Simulation summary

At the HSE06 (partly with r2SCAN force constants) + T-matrix and Boltzmann transport level, a vacant N lattice site in indium nitride (InN) (charge state +1, free-carrier scattering neglected, directionally averaged) (remark: the same calculation in r2SCAN missed its lab check on dopants that give free carriers; the defect's scattering is probably a little low; a lower structure may have been missed; this charge state may not be the stable one) shows a k_L (300 K, defect conc. 1e17 cm⁻³) of 132 W/(m·K), a κ_lat(300 K) at a defect concentration of 1×10¹⁸ cm⁻³ of 126 W/(m·K), a lattice thermal conductivity (LTC) with 1 × 10^19 defects/cm^3 at T = 300 K of 95.8 W/(m·K), a phononic thermal conductivity at 300 K with 1 × 10²⁰ defects per cubic centimeter of 44.4 W/(m·K) and a phonon thermal conductivity at 300 K and a defect density of 1 × 10²¹ cm⁻³ of 15.5 W/(m·K).

According to harmonic transition-state theory on RPBE//rev-vdW-DF2, the reaction Si2H6* → 2 SiH3* on Si-terminated Mo3Si(110) precovered with 5.9 I per nm² (1.35 nm² cell) (remark: the layer rearranges into a higher form than its reference, and a lower one may exist) has a log10 of the reactive uptake coefficient at 300 °C, excluding site blocking by the layer of -30.4.

According to r2SCAN ΔSCF on r2SCAN+rVV10 geometries, a surface O atom (bonded to 2 Hf, and to C of the adsorbate; level with the adsorbate-free surface's top heavy atom) beside intact adsorbed acetone on bare m-HfO2(-111) surface (surface concentration Γ = 0.76 nm⁻²) (remark: its lab check passed, but had no case like this; a bond of the surface opens) has a binding energy E_b of the oxygen 1s level with respect to the vacuum level of the surface without adsorbates (calibrated to one measured line) of 536.53 eV, an O 1s BE shift from the substrate signal of 1.05 eV, an O 1s initial-state shift vs. the substrate line of 0.61 eV and a final-state (screening) contribution to the O 1s binding energy shift from the substrate line of 0.44 eV.

According to r²SCAN, Nb at the Ru(0001)/O-terminated α-quartz SiO2(0001) coincidence interface (solute on the most open Ru site, one per 0.82 nm², 13:4 cell match, 13.9° rotation, SiO2 strain -0.9% and -0.9%) (remark: not checked against measurements; an idealized interface, with no sites tried inside the SiO2; may depend strongly on the coverage) has an E_seg relative to a substitutional site in bulk Ru (negative if bound) of -2.36 eV.

At the r2SCAN+rVV10 level, the band of the bend of OH bonded to Si (one mode per cell) at the reacting site after the step O-Hf(C5H5)(NMe2)(OH)* + H2O → O-Hf(C5H5)(OH)2* + HNMe2 (earlier: HfCp(NMe2)3 binds at O-H and loses NMe2 as HNMe2, then H2O replaces the grafted group's NMe2 with OH, releasing HNMe2) on hydroxylated α-cristobalite SiO2(101) (single silanols, 4.9 OH/nm²) (cell area 1.6 nm²) (remark: the product may have lower forms) shows a fraction of the band's vibrational character from the assigned motion of 72 %.

At the HSE06 on r2SCAN geometries level, N interstitial at the perfect 1/3⟨11-20⟩(0001) screw dislocation in gallium nitride (GaN) (space group P63mc, #186) (Burgers vector 1/3⟨11-20⟩, line along ⟨11-20⟩, core structure: shuffle set, in the middle of a six-membered ring, one defect per 12.7 Å of line) (remark: not checked against measurements) shows a bulk defect level (+2/+1) above E_v of 0.32 eV, a bulk defect level (+1/0) above E_v of 2.00 eV and a bulk defect level (0/-1) above E_v of 2.60 eV.

At the PBEsol on HSE06 geometries level, a vacancy on the gallium sublattice complexed with antisite arsenic on the gallium sublattice in gallium arsenide (GaAs) (charge 0, spin 1/2, about C1 symmetry, nucleus: As with 3 Ga at 2.42 to 2.45 Å, 3.66 Å from the atom with the most spin) (remark: probably depends on the cell's size; rough, as it's sensitive to the k-mesh) shows a quadrupole coupling constant e²qQ/h of ⁷⁵As of -36.8 MHz.

According to GGA-PBEsol, (Zr, Li)-codoped rock-salt MgO (1 Zr and 2 Li replacing Mg, 16 formula units) (space group Cm, lowest-energy configuration sampled, fully relaxed at zero pressure) (remark: not checked against measurements) has a lowest optical phonon frequency ω(Γ) for the 32-atom cell with no LO-TO correction of 175 cm^-1 and a highest Γ-point optical phonon frequency (32-atom cell, without LO-TO splitting) of 678 cm^-1.

According to r²SCAN, Al substituting for Si at the coincidence interface of Si-terminated CoSi2(111) with N-terminated wurtzite AlN(000-1) (one solute atom per 1.10 nm², matched at 9:13 surface cells, rotated by 13.9°, AlN strained by 0.7% and 0.7%) (remark: not checked against measurements; an idealized interface, with no sites tried inside the AlN) has an E_seg,min (from a substitutional site in bulk CoSi2, negative if bound) of -1.00 eV.

At the r2SCAN on HSE06 geometries level, a tantalum atom occupying a zirconium lattice site complexed with a chlorine atom occupying an oxygen lattice site in monoclinic zirconia (space group P21/c, #14) (charge +1, spin 1/2, on the O site with 3 Zr at a mean 2.09 Å, about C1 symmetry, nucleus: Zr with 7 O at 2.05 to 2.26 Å, 3.49 Å from the atom with the most spin) (remark: hardly checked against measurements for such a metal; the isotropic part is numerically unsure by about 3 MHz; the isotropic part lacks core polarization; in a test radical the isotropic part was over 25% off the all-electron value) shows an isotropic hyperfine parameter a for zirconium-91 of -5.47 MHz.

According to RPBE on rescaled r2SCAN geometries, decohesion between adjacent (11-20) planes in magnesium (Mg) (space group P63/mmc, #194) (cut across the 1.59 Å interlayer gap) (remark: not checked against measurements) has a relaxed work of separation W_sep in the 1×1 surface cell (both surfaces combined) of 1.373 J/m^2, a rigid decohesion energy (sum over both surfaces, no relaxation) of 1.393 J/m^2 and an ideal cleavage strength (rigid separation, estimated at the opening where the r2SCAN stress peaks) of 6.83 GPa.

At the optB88-vdW//rev-vdW-DF2 level, the reaction Cu(dmap)2* → Cu(dmap)* + dmap* on Al-terminated θ-CuAl2(001) (dmap: 1-dimethylamino-2-propoxide) (remark: this method puts whole depositions too far uphill; a bond is so stretched that an adsorbate may be little more than its pieces) shows a reaction energy with each species adsorbed separately of -0.94 eV.

According to rev-vdW-DF2, SiH4 adsorbed on the mixed cobalt/silicon-terminated (100) face of CoSi already covered with 3.4 CH2CHCH2 species per square nanometer (surface cell area 1.17 nm²) (remark: the layer rearranges into a higher form than its reference, and a lower one may exist; it may split as it lands) has a q_Bader(ads) of -0.12 e, a change in surface work function after adsorption of 0.17 eV and a highest harmonic vibrational frequency of the adsorbate of 2108 cm^-1.

At the RPBE//rev-vdW-DF2 level, the reaction Ru(EtCp)(dmpd)* → Ru(EtCp)* + dmpd* on Ru(10-15) precovered with 1.2 dmpd per nm² (1.69 nm² cell, dmpd: 2,4-dimethylpentadienyl) shows a transition-state level on the energy profile, with the gas-phase reactant as zero of 2.09 eV.

At the rev-vdW-DF2//r2SCAN+rVV10 level, the reaction Cu(Me2amd)* + H(Me2amd)(g) → Cu(Me2amd)2* + H* (on O) (Me2amd = N,N'-dimethylacetamidinate) at a top Cu atom (originally bonded to 3 O) on clean CuO(111) (1.39 nm² surface cell) (remark: not checked against measurements; a state may be metastable; crowded by its periodic images; its electronic state is in doubt; r2SCAN+rVV10 distorts this crystal's cell) shows a reaction energy ΔE for taking up the ligand of -0.49 eV.

At the HSE level, a magnesium atom occupying a silicon lattice site complexed with a carbon atom occupying a silicon lattice site in β-silicon nitride (most stable geometry for each charge state) (remark: the supercell may bias an open shell's anisotropy; not checked against measurements) shows a gradient of formation energy against tensile biaxial strain, (001) plane, charge -1, p-type limit (E_F at VBM) of -233 meV/%, a rate of change of the formation energy with uniaxial-stress tensile strain along [100], q = -1, Fermi energy at the valence band edge, lowest value over orientations of -177 meV/% and a maximum strain derivative of the defect formation energy over orientations, uniaxial tension along [100], charge state -1, Fermi level at the VBM of 59 meV/%.